r2SCAN predicts that rhombohedral SbNi<sub>2</sub>GaO<sub>6</sub> (R3) has a compression modulus of 204 GPa.

N12 predicts that CsCl-type CoSi (Pm-3m) (+0.8% uniaxial strain along [001]) has a mean density of states in a window of roughly ±0.2 eV centred on E<sub>F</sub> of 0.917 states/eV per atom, a mean carrier speed at the Fermi energy of 2.595 10⁵ m/s, a spin polarization near the Fermi level of -51.30 %, a largest local magnetic moment (spin contribution) of 0.456 μB, a total energy per atom referenced to zero strain of -0.407 meV per atom and a uniaxial tensile stress (negative in compression) of -0.819 GPa.